r2SCAN+rVV10 predicts that the reaction O-SiHCl(OH)* + H2O → O-SiH(OH)2* + HCl (co-reactant's ligand exchange; following O-H* + SiHCl3 → O-SiHCl2* + HCl and then O-SiHCl2* + H2O → O-SiHCl(OH)* + HCl; the grafted Si is bonded to one O of the surface) on (101) face of α-cristobalite (SiO₂) bearing 4.9 single silanols (≡Si–OH) per square nanometre (simulation box cross-sectional area: 1.63 nm2) has a ΔZPE (adsorbed reactants → transition state) of 0.03 eV, a vibrational zero-point contribution to the saddle-point energy relative to the reactants at infinite separation of 0.14 eV, a vibrational zero-point contribution to the adsorption energy ΔE_ads in the pre-reaction complex of 0.11 eV and a zero-point vibrational energy (ZPVE) correction to the energy of reaction, from separated reactants to separated products of -0.04 eV.

r2SCAN+rVV10 predicts that the reaction SiH3(g) + H* → SiH4(g) (abstraction by a radical) at a surface Si atom that is rebonded to a step on H-terminated Si(001)-(2×1) with rebonded SB steps (slab model with a 4.73 nm² lateral cell) (remark: the surface has already gained unpaired spins) has a zero-point vibrational energy (ZPVE) correction to the barrier height, measured from the adsorbed state of -0.13 eV and a change in the pre-reaction adsorption energy on including ZPE of 0.10 eV.